Simulation summary

* pristine Al(111), surface Al atom (bonded to 9 Al, and to 2 O of the adsorbate; 0.1 Å above the adsorbate-free surface's top heavy atom) beside the adsorbed product of the step O2 → O* + O* (O2 dissociates at its O-O bond), adsorbed at an areal density of 0.91/nm²: r²SCAN+rVV10 (remark: the product may have lower forms) length of the shortest aluminum–aluminum bond 2.77 Å, maximum Al–Al bond length 3.02 Å, surface–adsorbate Al–O bond length 1.82 Å